Calculated properties

According to PBEsol, copper(II) tantalate (No. 136) (-4.5% uniaxial strain along [110]) (remark: doubtful: the cell isn't fully relaxed) has a magnetic moment per atom of 0.1 Bohr magnetons per atom.

According to PBEsol+DMFT, K2MnFCl4 (No. 123) has a calculated Eg of 0.5 eV.